- magnesium- and tantalum-codoped wurtzite AlN, with 16.7% and 8.33% of cation sites occupied, respectively, σ = 0, single SQS configuration, Al$_{36}$Mg$_8$Ta$_4$N$_{48}$: GGA-PBEsol (remark: the same calculation in r2SCAN+rVV10 missed its lab check) ε$_{xx}$^∞ (x ⊥ c) 4.98, ε∞ (E ∥ c) 5.29
- calcium- and silicon-codoped wurtzite Al$_{0.67}$Sc$_{0.33}$N, with 8.33% and 8.33% of cation sites occupied, respectively, σ = 0, single SQS configuration, Al$_{24}$Sc$_{16}$Si$_4$Ca$_4$N$_{48}$: r2SCAN+rVV10 (remark: this method missed its lab check) ε$_{xx}$^∞ (x ⊥ c) 5.09, ε∞ (E ∥ c) 5.29
- wurtzite Al0.75Sc0.25N with Mg on 2.08% of the cation sites and Hf on 2.08% of the cation sites, stress-free, one quasi-random Al34Sc12HfMgN48 cell: r2SCAN+rVV10 (remark: this method missed its lab check) ε$_{xx}$^∞ (x ⊥ c) 4.85, ε∞ (E ∥ c) 5.07
- wurtzite Al$_{0.75}$Sc$_{0.25}$N with Si on 2.08% of the cation sites and C on 2.08% of the anion sites, σ = 0, single SQS configuration, Al$_{35}$Sc$_{12}$SiCN$_{47}$: DFT-LDA (remark: the same calculation in r2SCAN+rVV10 missed its lab check) ε$_{xx}$^∞ (x ⊥ c) 5.21, ε∞ (E ∥ c) 5.50
- wurtzite AlN with Si on 2.08% of the cation sites and C on 2.08% of the anion sites, σ = 0, single SQS configuration, Al$_{47}$SiCN$_{47}$: DFT-LDA (remark: the same calculation in r2SCAN+rVV10 missed its lab check) ε$_{xx}$^∞ (x ⊥ c) 4.50, ε∞ (E ∥ c) 4.72
- strontium- and silicon-codoped wurtzite GaN, with 4.17% and 4.17% of cation sites occupied, respectively, σ = 0, single SQS configuration, Ga$_{44}$Sr$_2$Si$_2$N$_{48}$: HSE (remark: the same calculation in r2SCAN+rVV10 missed its lab check) ε$_{xx}$^∞ (x ⊥ c) 5.12, ε∞ (E ∥ c) 5.25
- zinc- and silicon-codoped wurtzite Al$_{0.67}$Sc$_{0.33}$N, with 8.33% and 8.33% of cation sites occupied, respectively, σ = 0, single SQS configuration, Al$_{24}$Sc$_{16}$Si$_4$Zn$_4$N$_{48}$: HSE (remark: the same calculation in r2SCAN+rVV10 missed its lab check) ε$_{xx}$^∞ (x ⊥ c) 4.86, ε∞ (E ∥ c) 5.09
- lithium- and phosphorus-codoped wurtzite GaN, with 4.17% and 4.17% of cation sites occupied, respectively, σ = 0, single SQS configuration, Ga$_{44}$Li$_2$P$_2$N$_{48}$: GGA-PBEsol (remark: the same calculation in r2SCAN+rVV10 missed its lab check) ε$_{xx}$^∞ (x ⊥ c) 5.80, ε∞ (E ∥ c) 5.99
- wurtzite Al$_{0.67}$Sc$_{0.33}$N doped with 16.7% In on the cation sites, σ = 0, single SQS configuration, Al$_{24}$Sc$_{16}$In$_8$N$_{48}$: GGA-PBEsol (remark: the same calculation in r2SCAN+rVV10 missed its lab check) ε$_{xx}$^∞ (x ⊥ c) 5.77, ε∞ (E ∥ c) 6.13
- magnesium- and titanium-codoped wurtzite Al$_{0.67}$Sc$_{0.33}$N, with 4.17% and 4.17% of cation sites occupied, respectively, σ = 0, single SQS configuration, Al$_{28}$Sc$_{16}$Ti$_2$Mg$_2$N$_{48}$: GGA-PBEsol (remark: the same calculation in r2SCAN+rVV10 missed its lab check) ε$_{xx}$^∞ (x ⊥ c) 5.59, ε∞ (E ∥ c) 5.98
- wurtzite AlN alloyed with Sc at 16.7% of cation sites, where Sc-containing and Sc-free basal cation planes alternate, relaxed lattice, Al$_{40}$Sc$_8$N$_{48}$ simulation cell: r²SCAN (remark: the same calculation in r2SCAN+rVV10 missed its lab check) ε$_{xx}$^∞ (x ⊥ c) 4.60, ε∞ (E ∥ c) 4.75
- wurtzite GaN doped with 33.3% In on the cation sites, (0001) film, +3% epitaxial strain, one Ga$_{32}$In$_{16}$N$_{48}$ SQS supercell: GGA-PBEsol (remark: the same calculation in r2SCAN+rVV10 missed its lab check) ε$_{xx}$^∞ (x ⊥ c) 7.34, ε∞ (E ∥ c) 7.47
- wurtzite Al$_{0.75}$Sc$_{0.25}$N doped with 12.5% Gd on the cation sites, σ = 0, single SQS configuration, Al$_{30}$Sc$_{12}$Gd$_6$N$_{48}$: GGA-PBEsol (remark: the same calculation in r2SCAN+rVV10 missed its lab check) ε$_{xx}$^∞ (x ⊥ c) 5.69, ε∞ (E ∥ c) 5.97
- wurtzite AlN doped with 33.3% In on the cation sites, (0001) film, 0% epitaxial strain, one Al$_{32}$In$_{16}$N$_{48}$ SQS supercell: r2SCAN+rVV10 (remark: this method missed its lab check) ε$_{xx}$^∞ (x ⊥ c) 5.01, ε∞ (E ∥ c) 5.23
- wurtzite Al0.67Sc0.33N with Zn on 2.08% of the cation sites and O on 2.08% of the anion sites, stress-free, one quasi-random Al31Sc16ZnN47O cell: r²SCAN (remark: the same calculation in r2SCAN+rVV10 missed its lab check) ε$_{xx}$^∞ (x ⊥ c) 4.95, ε∞ (E ∥ c) 5.24
- magnesium- and silicon-codoped wurtzite AlN, with 16.7% and 16.7% of cation sites occupied, respectively, (0001) film, +2% epitaxial strain, one Al$_{32}$Mg$_8$Si$_8$N$_{48}$ SQS supercell: DFT-LDA (remark: the same calculation in r2SCAN+rVV10 missed its lab check) ε$_{xx}$^∞ (x ⊥ c) 4.57, ε∞ (E ∥ c) 4.75
- wurtzite AlN with Zr on 6.25% of the cation sites and compensating vacancies on 2.08% of the cation sites, (0001) film at +3% biaxial strain, one quasi-random Al44Zr3N48 cell: DFT-LDA (remark: the same calculation in r2SCAN+rVV10 missed its lab check) ε$_{xx}$^∞ (x ⊥ c) 4.83, ε∞ (E ∥ c) 5.07
- wurtzite GaN alloyed with Sc at 50% of cation sites, where Sc-containing and Sc-free basal cation planes alternate, relaxed lattice, Ga$_{24}$Sc$_{24}$N$_{48}$ simulation cell: GGA-PBEsol (remark: the same calculation in r2SCAN+rVV10 missed its lab check) ε$_{xx}$^∞ (x ⊥ c) 6.68, ε∞ (E ∥ c) 6.50
- Ti-doped wurtzite Al$_{0.75}$Sc$_{0.25}$N with Ti on 12.5% of cation sites and charge-compensating vacancies on 4.17% of cation sites, σ = 0, single SQS configuration, Al$_{28}$Sc$_{12}$Ti$_6$N$_{48}$: r2SCAN+rVV10 (remark: this method missed its lab check) ε$_{xx}$^∞ (x ⊥ c) 5.39, ε∞ (E ∥ c) 5.78
- wurtzite Ga$_{0.75}$Sc$_{0.25}$N doped with 12.5% Y on the cation sites, σ = 0, single SQS configuration, Ga$_{30}$Sc$_{12}$Y$_6$N$_{48}$: GGA-PBEsol (remark: the same calculation in r2SCAN+rVV10 missed its lab check) ε$_{xx}$^∞ (x ⊥ c) 6.40, ε∞ (E ∥ c) 6.63
- wurtzite GaN doped with 8.33% Nd on the cation sites, σ = 0, single SQS configuration, Ga$_{44}$Nd$_4$N$_{48}$: HSE (remark: the same calculation in r2SCAN+rVV10 missed its lab check) ε$_{xx}$^∞ (x ⊥ c) 5.38, ε∞ (E ∥ c) 5.50
- calcium- and hafnium-codoped wurtzite AlN, with 12.5% and 12.5% of cation sites occupied, respectively, σ = 0, single SQS configuration, Al$_{36}$Ca$_6$Hf$_6$N$_{48}$: DFT-LDA (remark: the same calculation in r2SCAN+rVV10 missed its lab check) ε$_{xx}$^∞ (x ⊥ c) 5.16, ε∞ (E ∥ c) 5.43
- wurtzite AlN doped with 25% Y on the cation sites, σ = 0, single SQS configuration, Al$_{36}$Y$_{12}$N$_{48}$: r2SCAN+rVV10 (remark: this method missed its lab check) ε$_{xx}$^∞ (x ⊥ c) 4.96, ε∞ (E ∥ c) 5.05
- wurtzite ZnO doped with 66.7% Mg on the cation sites, (0001) film, +1% epitaxial strain, one Mg$_{32}$Zn$_{16}$O$_{48}$ SQS supercell: GGA-PBEsol (remark: the same calculation in r2SCAN+rVV10 missed its lab check) ε$_{xx}$^∞ (x ⊥ c) 3.49, ε∞ (E ∥ c) 3.58